First-principles data

V2Si2O9 in Cm by r²SCAN → formation energy ΔEcp relative to the most competing phases 50 meV per atom
Ca6AlSbO2 in P4/mmm by r²SCAN → formation energy ΔEcp relative to the most competing phases 12 meV per atom, cohesive energy 4.12 eV per atom, DOS(EF) 0.08 per eV per atom